Calculated properties

W_4/ML-MoS$_{2}$ (ML = monolayer), unreacted with the surface by GGA-PBEsol (remark: the same calculation in r2SCAN+rVV10 missed its lab check; rests on an intact structure that is metastable against reacting with the surface; the flat form isn't level) → energy of the heaped or upright form less the flat-lying form -1.23 eV
Cu cluster with 5 atoms on Al(111), unreacted with the surface by r²SCAN+rVV10 (remark: this method missed its lab check) → energy of the heaped or upright form less the flat-lying form 0.86 eV
Rh cluster with 5 atoms on Ir(111), unreacted with the surface by RPBE (remark: the same calculation in r2SCAN+rVV10 missed its lab check; its magnetic state differs between methods) → energy of the heaped or upright form less the flat-lying form 0.79 eV
a 5-atom Cu cluster on TiN(111), with a full layer of NH in the places of the next N, unreacted with the surface by GGA-PBEsol (remark: the same calculation in r2SCAN+rVV10 missed its lab check; a lower flat form between the capping groups may have been missed; an idealized termination) → energy of the heaped or upright form less the flat-lying form -1.84 eV
a 2-atom Pd cluster on monolayer h-BN, unreacted with the surface by GGA-PBEsol (remark: the same calculation in r2SCAN+rVV10 missed its lab check) → energy of the heaped or upright form less the flat-lying form 0.85 eV
a 5-atom Au cluster on Cu(100), unreacted with the surface by RPBE (remark: the same calculation in r2SCAN+rVV10 missed its lab check; a larger cell may hold a lower, longer shape) → energy of the heaped or upright form less the flat-lying form 0.74 eV
4-atom Ru cluster on the bare NiAl(110) surface, unreacted with the surface by RPBE (remark: the same calculation in r2SCAN+rVV10 missed its lab check; its magnetic state differs between methods) → energy of the heaped or upright form less the flat-lying form 1.79 eV
a 6-atom Au cluster on Ru(0001), with a full layer of H in fcc hollows, unreacted with the surface by r²SCAN+rVV10 (remark: this method missed its lab check; a larger cell may hold a lower, longer shape; rests on an intact structure that is metastable against reacting with the surface) → energy of the heaped or upright form less the flat-lying form -0.11 eV
3-atom Cu cluster on α-cristobalite SiO$_{2}$(101) at 4.9 F nm⁻², unreacted with the surface by r²SCAN+rVV10 (remark: this method missed its lab check; the flat form isn't level) → energy of the heaped or upright form less the flat-lying form -0.13 eV
Rh_2/θ-TaN(0001):NH (1 ML, on the next N sites), unreacted with the surface by r²SCAN+rVV10 (remark: this method missed its lab check; rests on an intact structure that is metastable against reacting with the surface; the program warned about an electronic state; the slab's magnetism may be an artefact; an idealized termination) → energy of the heaped or upright form less the flat-lying form 0.18 eV
cluster of 5 Ni atoms on Si(111) with each top Si atom bonded to one CH$_{3}$, unreacted with the surface by r²SCAN+rVV10 (remark: this method missed its lab check; may include a change of the surface itself; an atom lies within the surface; a larger cell may hold a lower, longer shape; the flat form isn't level) → energy of the heaped or upright form less the flat-lying form 1.80 eV
a 3-atom Ta cluster on bare monoclinic HfO2(-111), unreacted with the surface by GGA-PBEsol (remark: the same calculation in r2SCAN+rVV10 missed its lab check) → energy of the heaped or upright form less the flat-lying form 2.47 eV
Ni cluster with 4 atoms on Co(0001), unreacted with the surface by r²SCAN+rVV10 (remark: this method missed its lab check) → energy of the heaped or upright form less the flat-lying form 1.22 eV
4-atom W cluster on the bare MgO(100) surface, unreacted with the surface by rev-vdW-DF2 (remark: the same calculation in r2SCAN+rVV10 missed its lab check; the flat form isn't level) → energy of the heaped or upright form less the flat-lying form 0.21 eV
4-atom tungsten cluster supported on monolayer PtSe$_{2}$ in the 1T phase, unreacted with the surface by GGA-PBEsol (remark: the same calculation in r2SCAN+rVV10 missed its lab check; rests on an intact structure that is metastable against reacting with the surface; the flat form isn't level) → energy of the heaped or upright form less the flat-lying form -0.84 eV
a 4-atom Ta cluster on monolayer 1T-HfS2, unreacted with the surface by GGA-PBEsol (remark: the same calculation in r2SCAN+rVV10 missed its lab check; rests on an intact structure that is metastable against reacting with the surface; the flat form isn't level) → energy of the heaped or upright form less the flat-lying form -0.29 eV